Simulation summary

gray As / SevenNet-l3i5+D3(BJ) (machine-learned potential) / lowest optical phonon frequency at Γ (imaginary shown as negative): 170.3 cm-1
LiMgF3 in Pm-3m / DFT-LDA / lowest optical phonon frequency at Γ (imaginary shown as negative): -227.5 cm-1 / one-third of the trace of the high-frequency dielectric tensor: 2.424 / static refractive index n(0) averaged over directions: 1.557 / n_e − n_o: 0.000